{"compound": "CoZn2", "space_group": "I41/amd, no. 141", "method": "r2SCAN meta-GGA", "magnetic moment per atom [μB per atom]": 0.56}
{"compound": "TiCu4Si3", "space_group": "P4/mmm", "method": "r2SCAN meta-GGA", "magnetic moment per atom [μB per atom]": 0.00}
{"compound": "Ba2Cu3Sn5", "space_group": "Ibam, no. 72", "method": "r2SCAN meta-GGA", "magnetic moment per atom [μB per atom]": 0.00}
{"compound": "Y3Au7Ga4", "space_group": "C2/m, no. 12", "method": "r2SCAN meta-GGA", "magnetic moment per atom [μB per atom]": 0.00}